hexagonal ErIr3B2 [P6/mmm] | r2SCAN meta-GGA | imaginary part of the interband dielectric function at 0.5 eV: 60 | imaginary part of the interband dielectric function at 0.75 eV: 39 | imaginary part of the interband dielectric function at 1 eV: 24 | imaginary part of the interband dielectric function at 1.25 eV: 20 | imaginary part of the interband dielectric function at 1.5 eV: 19 | imaginary part of the interband dielectric function at 2 eV: 17
monoclinic Ca4PtN [C2/c] | r2SCAN meta-GGA | imaginary part of the interband dielectric function at 0.5 eV: 30 | imaginary part of the interband dielectric function at 0.75 eV: 27 | imaginary part of the interband dielectric function at 1 eV: 25 | imaginary part of the interband dielectric function at 1.25 eV: 13 | imaginary part of the interband dielectric function at 1.5 eV: 9.6 | imaginary part of the interband dielectric function at 2 eV: 5.1